DFT results

r2SCAN run on Si replacing Al at the coincidence interface between RuAl(110) and Ti(0001), one solute atom per 1.26 nm², matched at 10:18 surface cells, rotated by 5.3°, Ti strained by -2.2% and -4.2% (remark: this method missed its lab check; an idealized interface, with no sites tried inside the Ti; a lower structure may exist; a lower, rearranged form isn't counted; the conductor would break within itself first) finished: ΔW_sep per solute atom (Rice-Wang), solute on the RuAl fracture surface, negative for embrittlement = -0.08 eV, segregation-induced change in W_sep per unit area (solute staying on the RuAl fracture surface) = -0.01 J/m2
r²SCAN+rVV10//rev-vdW-DF2 run on reaction Ni(EtCp)* + H* → Ni* + EtCpH* on Ni/Si-terminated NiSi(010) (axes b < a < c), EtCpH: 1-ethylcyclopentadiene (remark: the same calculation in rev-vdW-DF2 missed its lab check; the surface itself rearranges; only an estimate, as no saddle converged) finished: E_TS − E_IS, with the reactants adsorbed separately as the initial state = 2.54 eV
HSE06 run on O vacancy near the interface of nitrided SiO2 on 4H-SiC(11-20), 4.6 Å into the amorphous SiO2 from interface 1, at a site bonded to 2 Si (remark: one site in one model; one charge is only metastable; this method missed its lab check) finished: E(+2/0) − E_V in terms of the 4H-SiC valence band edge = -0.01 eV, depth of the +2/0 charge transition level below the conduction band edge of 4H-SiC = 3.15 eV, Fermi level above the amorphous SiO2 VBM at which charge states +2 and 0 have equal formation energy = 2.55 eV, thermodynamic transition level (+2/0), energy below the conduction band minimum of amorphous SiO2 = 4.93 eV, E(+1/0) − E_V in terms of the 4H-SiC valence band edge = -1.23 eV, depth of the +1/0 charge transition level below the conduction band edge of 4H-SiC = 4.36 eV
r2SCAN run on Hf (space group P63/mmc), Nb_Hf finished: μ(Nb) = 0 μ_B, trace of the relaxation volume tensor = -4.1 Å3, shortest Nb-Hf interatomic distance = 3.10 Å
LAK on r²SCAN geometries run on amorphous indium gallium zinc oxide with an atomic ratio of In:Ga:Zn = 1:1:4, In atom (bonded to 4 O; 2.75 Å from the defect) at interstitial H (charge +1; as a hydroxyl; nearest metals Zn at 2.4 Å, Ga at 2.4 Å, Zn at 2.6 Å, In at 2.7 Å and Ga at 3.3 Å) (remark: such values missed their lab check, which had only other elements; a learned potential made the glass; includes a lasting rearrangement of the glass) finished: ¹¹⁵In NQCC (C_Q) = 209 MHz
HSE06 run on α-Al2O3 (space group R-3c), Si_Al–C_O, charge 0, spin 1/2, about C1 symmetry, nucleus: Si with 5 O at 1.79 to 1.99 Å and 1 C at 1.80 Å, part of the defect, 1.8 Å from the atom with the most spin (remark: the isotropic part lacks core polarization) finished: Si-29 contact hyperfine constant = 44.4 MHz, anisotropic HF interaction constant b for ²⁹Si (defined by A∥ = a + 2b) = -1.90 MHz
HSE06 run on YAl3N4 (space group Cm), Au_Y, an ordered alloy finished: shortest Au–N separation, defect charge -2 = 2.08 Å, Au displacement from the ideal lattice site, charge state -2 = 0.53 Å
r²SCAN ΔSCF run on amorphous indium gallium zinc oxide with an atomic ratio of In:Ga:Zn = 3:2:1, Ga atom (neighbours O at 1.82, 1.82 and 1.86 Å; H at 1.58 Å; nearest metal In at 2.90 Å; 1.58 Å from the defect) at an O vacancy holding two H (charge 0; as two H on metals; the missing O was bonded to 2 In and 1 Ga; nearest metals Ga at 2.0 Å, In at 2.0 Å, In at 2.2 Å, Ga at 3.2 Å and Ga at 3.4 Å) (remark: not checked against measurements; a learned potential made the glass) finished: Ga 2p core-level binding energy shift relative to the Ga average in the defect-free film = -0.04 eV
ωB97M-V/SMD//B3LYP-D4 with no outer waters run on aqueous [Ce(H2PO4)3(H2O)6], tricapped trigonal prismatic, doublet, ligand bound by 3 phosphoryl O, protonated at phosphoryl O ×6; ligand, in any protonation state: phosphate finished: energy of the highest occupied molecular orbital = -8.850 eV, LUMO energy (may be a diffuse state) = 0.345 eV, implicit solvation energy = -447.5 kJ/mol, net dipole moment = 28.34 D
r²SCAN+rVV10 run on Zr2Al2O7 glass, reaction Zr-O + NH3 → Zr-NH2 + H-O of one molecule with one Zr-O bond, at one 2.17 Å bond picked for a low transition state, with the attacked Zr bonded to 7 O, and the leaving O to 1 Al and 2 Zr at angles of 99° and 138° to the bond (remark: a learned potential made the glass) finished: ZPE correction to the energy of the unreacted molecule next to the bond (relative to the free gas and bare glass) = 0.17 eV
HSE06 run on Ge on Si's site near the interface of SiO2 on Si0.75Ge0.25(001) strained to Si, 1.6 Å into the amorphous SiO2 from interface 2, at a site bonded to 4 O (remark: one site in one model; shallow levels aren't counted) finished: stable charge from the valence band maximum to the conduction band minimum of Si0.75Ge0.25 = 0.00 e
B3LYP-D4/C-PCM run on reaction intermediate for cleavage of the Sc–N bond in ScF2(H2O)-NHSc(OH)2(H2O) (ScN cluster model) by HCl in aqueous solution, 3 further explicit waters, etchant at 1 mol/L, its parts already together, a path on which the metal first binds the new group; at this point: with the bond whole and a new group other than water on the metal finished: internuclear distance of the scissile Sc–N bond to the leaving group = 2.189 Å, scandium–chlorine distance in the new bond = 2.524 Å, ∠(new bond, bond to LG) = 96 °